Computed values

[PBEsol] Nb4InGaC2 (niobium indium gallium carbide) (#187): ΔHf = -0.6 eV per atom
[r2SCAN] AgAuGa2Te8 (silver gold gallium telluride) (#2): ΔHf = -0.1 eV per atom
[SevenNet-0 (machine-learned potential)] Ba2CaRuSe6 (barium calcium ruthenium selenide) (#87), biaxially strained by -1.2% in the (001) plane: volume per atom = 28 Å^3/atom
[PBEsol] V3GeO8 (#71): volume per atom = 10 Å^3/atom